one-shot HSE06 on r²SCAN+rVV10 orbitals and geometries predicts that a free-standing (111) film of 5 cation layers cut from polar orthorhombic (Pca21) Hf0.5Zr0.5O2 (polar axis c, Hf and Zr in alternate planes, with 1 × (O replaced by 2 Cl) on each face per 45 Å² cell) (remark: not checked against measurements; it may have no barrier to the lower form; only metastable; the k-mesh can miss a band edge) has an electron affinity (EA) based on the bulk conduction band edge, on the face with positive polarisation charge of 1.77 eV and an electron affinity from the bulk CBM at the negative polar surface of 3.97 eV.
one-shot HSE06 on r²SCAN+rVV10 orbitals and geometries gives a free-standing (100) film of 6 cation layers cut from monoclinic (P21/c) HfO2 (with 4 H2O taken up on each face per 27 Å² cell) (remark: not checked against measurements; some molecules are loosely bound and turn easily; sensitive to the arrangement of H; the k-mesh can miss a band edge) an electron affinity E_vac − EC (bulk EC, avg. of both faces) of 2.71 eV.
HSE06 on r²SCAN+rVV10 geometries predicts that a freestanding (100)-oriented ZrO₂ thin film 6 cation layers thick, cut from the ferroelectric orthorhombic Pca2_1 phase (biaxially strained by +1.5%, bare surfaces, polar axis [001]) (remark: not checked against measurements; it may have no barrier to the lower form; only metastable; the k-mesh can miss a band edge) has an electron affinity E_vac − EC (bulk EC, avg. of both faces) of 3.00 eV.
r²SCAN+rVV10 gives a free-standing (100) film of 5 cation layers cut from α-PbO2-type (Pbcn) TiO2 (indexed on a 4.5 × 5.5 × 4.9 Å cell, bare) (remark: not checked against measurements; the k-mesh can miss a band edge) an electron affinity E_vac − EC (bulk EC, avg. of both faces) of 5.14 eV.
r²SCAN+rVV10 predicts that an unsupported (111) thin film of fluorite-structured CeO₂ (Fm-3m) with 3 cation layers (pristine surface) (remark: not checked against measurements; the k-mesh can miss a band edge) has an electron affinity E_vac − EC (bulk EC, avg. of both faces) of 4.48 eV.
one-shot HSE06 on r²SCAN+rVV10 orbitals and geometries predicts that a freestanding corundum-type Al₂O₃ (α phase, R3̄c) nanosheet with (0001) faces and a thickness of 8 cation layers (Miller indices refer to a 4.8 × 4.8 × 13.0 Å cell, 1 O per 20 Å² cell on each surface replaced by 2 Cl each) (remark: not checked against measurements; the k-mesh can miss a band edge) has an electron affinity E_vac − EC (bulk EC, avg. of both faces) of 2.72 eV.